[DFT (PBEsol)] MgHfTiO5 (Amm2, No. 38), -1.2% [001] uniaxial strain: harmonic average of the effective mass of holes over crystal directions = 2.901 mₑ, strain energy per atom = 1.194 meV/atom, tension-positive uniaxial stress = -2.414 GPa